Calculated properties

delta′-niobium nitride, starting from the NiAs-type structure
functional: WC
remark: doubtful: it includes the strain energy of another functional's geometry
energy relative to the WC type structure: 150.6 meV/atom